DFT results

Se [C2/m], at 1 GPa
functional: TPSS
remark: doubtful
density of states N(E) averaged over approximately EF ± 0.2 eV: 0.139 states/eV per atom